Computed values

a Ga dangling bond with two As and one O back-bond near the Al$_{2}$O$_{3}$/Ga-terminated GaAs(001) interface (0.8 Å into the GaAs from interface 1, the upper cation-terminated (001) face of GaAs against Al2O3, total charge +1, reaction: Ga-H + H in a bond of the channel → bare Ga + H2) was studied in r2SCAN (remark: one path at one site in one model; the bonds that change differ from those named; the reactants have a lower arrangement; not checked against measurements), where its E(initial) − E(neutral DB) − E(H$_{2}$, gas) − E(hole at GaAs VBM) equals -0.37 eV.

an As dangling bond (backed by three Ga) near the interface of HfO2 on GaAs(110) (1.2 Å into the GaAs from interface 2, the lower (110) face of GaAs against HfO2, total charge +1, reaction: among the atoms of As-H + H on an anion, a step that breaks As-H and O-H and forms As-H and As-H) was studied in HSE06 (remark: one path at one site in one model; not checked against measurements), where its E(initial) − E(neutral DB) − E(H$_{2}$, gas) − E(hole at GaAs VBM) equals -0.66 eV.